Computed values

1. WMnB (tungsten manganese boride) [#62], (103) face: r2SCAN work function 4.41 eV
2. calcium-doped Cu2O with a dopant concentration of 10^15 cm⁻³, annealed at 500 °C after growth at 860 °C, an anion share of 1 and a hydrogen partial pressure of 10^0 bar: r²SCAN (remark: hydrogen from H2 or its compound with the anion, whichever gives it the lower chemical potential) log10 of the compensating charge per cm³ 15.97